Within LDA, Mg-doped SrTiO3 perovskite (1 Mg replacing Sr per 4 f.u.) (stress-free, space group Pm, pseudocubic axes a ≤ b ≤ c) (remark: the same calculation in r2SCAN+rVV10 missed its lab check; the cell is polar, so this may be a frozen ferroelectric's response; omits the quantum motion that keeps real SrTiO3 non-polar) is found to have a soft-mode frequency (E ∥ a) of 104 cm⁻¹, a soft-mode frequency ω_s in the b direction of 100 cm⁻¹, a wavenumber of the soft transverse optical phonon polarised along c of 169 cm⁻¹, a soft-mode fraction of the ionic dielectric constant along a of 0.17, a Δε_soft/ε_ion along b of 0.27 and a relative contribution of the soft mode to the lattice dielectric constant along c of 0.11.
An O atom (in C4H10AlO; bonded to C and Al, and to Si of the surface) of reacted AlMe2(OiPr) (split into C4H10AlO (on Co and Si) and CH3 (on Si)) on CoSi2(111) without adsorbates, its outer trilayer consisting of one Co plane between two Si planes (surface concentration Γ = 0.91 nm⁻²) was studied in r²SCAN ΔSCF on r²SCAN+rVV10 geometries (remark: its lab check passed, but had no case like this; other products may be lower), where its O 1s XPS peak position on a Fermi-referenced binding-energy scale calibrated with one measured line equals 532.39 eV.
Within PBEsol on r²SCAN geometries, a single Cu impurity atom in glassy SiOₓ with x = 1.75 (charge state 0, averaged over cells) (remark: not checked against measurements; the glass is a bond-switching model) is found to have an activation barrier for moving 10 Å from the ground-state site of 0.80 eV.
Substitutional Fe on the Ga site at the (111) intrinsic stacking fault in AsGa in F-43m, no. 216 (q = 0, with respect to the same defect in the bulk) was studied in PBEsol on rescaled r²SCAN geometries (VASP) (remark: not checked against measurements), where its site energy at 0.4 Å from the fault center toward the cation face (hexagonal stacking) equals -0.034 eV and its segregation energy E_seg (negative if favourable) in locally hexagonal stacking, 2.9 Å from the fault centre on the anion-face side equals -0.034 eV.
The etch step (*Si)2(*SiH)Si(CH3) + H2O(g) → (*Si)2Si(CH3)(OH) + *SiH2 (H2O breaking the Si-Si dimer bond) on H/Si(100)-(2×1) with H-Si-Si-H dimers (1.18 nm² slab model) was studied in r²SCAN+rVV10 (remark: its k-points omit Γ, so the gap may be too wide), where its vacuum-aligned HOMO level of the starting slab equals -5.09 eV and its slab LUMO energy vs. vacuum before the reaction step equals -3.41 eV.
Within HSE06, an In atom (bonded to 4 As at 2.62 to 2.63 Å; 2.2 Å into the In0.5Ga0.5As from the interface) in a stack of In0.5Ga0.5As coherently grown on (001)-oriented InP (remark: one small model of the interface; the alloy is an ordered stand-in) is found to have an IAO partial charge on In in the ground state of 0.25 e.
(100) cleavage through a layer of substitutional Sb on Cu sites in Cu in Fm-3m, no. 225 (3.92 Sb atoms/nm² (1 per 4 primitive surface cells), charge-neutral supercell, cleaved between atomic layers 1.79 Å apart) was studied in r2SCAN, where its traction at a rigid opening displacement of 0.25 Å equals 14.5 GPa, its traction at a rigid opening displacement of 0.45 Å equals 17.7 GPa, its traction at a rigid opening displacement of 0.52 Å equals 17.9 GPa, its traction at a rigid opening displacement of 0.65 Å equals 17.4 GPa, its traction at a rigid opening displacement of 0.9 Å equals 14.9 GPa and its traction at a rigid opening displacement of 1.4 Å equals 8.80 GPa.
Within PBEsol ΔSCF on r²SCAN+rVV10 geometries, a surface Al atom (bonded to 3 O, and to C of the adsorbate; 0.5 Å above the adsorbate-free surface's top heavy atom) beside reacted ZrCp(NMe2)3 (split into C6H18N3Zr (on Al and O) and C5H5 (on Al)) on bare α-Al2O3 (0001) substrate (surface concentration Γ = 0.73 nm⁻²) (remark: its lab check passed, but had no case like this; other products may be lower) is found to have a ΔBE(Al 2p3/2) vs. the substrate peak of -1.08 eV.